Mg3La3Cu3As5P (#157) by AM05 → CBM effective mass 0.47 mₑ
InGa2As2Sb (#8) by r2SCAN meta-GGA (remark: doubtful: the gap is so narrow that the bands may be inverted) → CBM effective mass 0.02 mₑ
Ag2CdGeTe4 (#82) by r2SCAN meta-GGA → CBM effective mass 0.05 mₑ
LiTaO2 (#194) by DFT (PBEsol) (remark: doubtful) → CBM effective mass 1.41 mₑ
Al2Ga3N3As2 (#5) by r2SCAN meta-GGA → CBM effective mass 0.14 mₑ
K4InBrCl4 (#8) by DFT (PBEsol) (remark: doubtful) → CBM effective mass 0.62 mₑ
ZnAlAsSe (#160) by r2SCAN meta-GGA → CBM effective mass 0.14 mₑ
CdMgZn4O6 (#8) by DFT (PBEsol) → CBM effective mass 0.15 mₑ
Cs2PtCl2Br2 (#25) by r2SCAN+D3(BJ) (remark: doubtful) → CBM effective mass 0.98 mₑ
Hf2Ni2AlSb (I-42d) by TASK (remark: doubtful) → CBM effective mass 0.55 mₑ
MgHgS2 (#8) by DFT-LDA → CBM effective mass 0.15 mₑ
MgZn5STe4Se (#6) by r2SCAN meta-GGA → CBM effective mass 0.16 mₑ
CdBiS2Cl (#12) by r2SCAN meta-GGA → CBM effective mass 0.37 mₑ
CaTlI3 (#11), freestanding sheet, 1 layer by rVV10 → CBM effective mass 1.21 mₑ
Ag2SiAs2 (#122) by r2SCAN meta-GGA → CBM effective mass 0.22 mₑ
Cs3Na5Te8 (#8) by SG4 (remark: doubtful: the cells may differ in a second way, such as a distortion that only some of them made, so their differences needn't come from the stated change) → CBM effective mass 0.35 mₑ
BaPbHf2O6 (#225) by SCAN → CBM effective mass 0.38 mₑ
CsKSiF2Br2Cl2 (F222) by MVS → CBM effective mass 0.65 mₑ
HgGaTeI (P3m1), sheet, 1 layer by r2SCAN+rVV10 → CBM effective mass 0.32 mₑ
Rb7KH2Cl2Br4 (#8) by DFT (PBEsol) (remark: doubtful) → CBM effective mass 0.84 mₑ
Ga2SeS (#6) by r2SCAN+D3(BJ) (remark: doubtful) → CBM effective mass 0.40 mₑ
AlGaSb2O8 (#8) by optB88-vdW → CBM effective mass 0.24 mₑ
Re2S3Se (#2), freestanding sheet, 1 layer by r2SCAN+D3(BJ) → CBM effective mass 0.58 mₑ
AcLaS4 (#8) by vdW-DF-cx → CBM effective mass 0.61 mₑ
B8P6SbAs (#38) by GFN1-xTB (tight binding) → CBM effective mass 0.48 mₑ
LiCuIn4AsPS4 (#31) by r2SCAN meta-GGA → CBM effective mass 0.10 mₑ
K4ThO4 (#12) by r2SCAN+D3(BJ) → CBM effective mass 0.74 mₑ
MgZn4Se4Te (#44) by HLE16 → CBM effective mass 0.20 mₑ
AlB4N4P (#8) by TM → CBM effective mass 0.37 mₑ
SrAu2SnS4 (I222) by DFT (PBEsol) → CBM effective mass 0.41 mₑ
Ag2AlGaSSe3 (#1) by DFT-LDA → CBM effective mass 0.11 mₑ
Cd3Zn2S2Te3 (#44) by DFT (PBEsol) → CBM effective mass 0.08 mₑ